DFT results

Formula & System & Theory & Remark & E$_{seg}$ (vs. film center, < 0 favorable) [eV per Nd] \\
\hline
free-standing (100) slab of polar orthorhombic (Pca21) ZrO$_{2}$ with 6 cation layers & polar axis c, 1×2 cell, bare, doped with 2 Nd for Zr and 1 O vacancy per 51 Å² cell, dopants in the second cation layer & PBEsol on r2SCAN+rVV10 geometries & the same calculation in r2SCAN+rVV10 missed its lab check; the doped film is only metastable with the dopants in the middle & -0.049 \\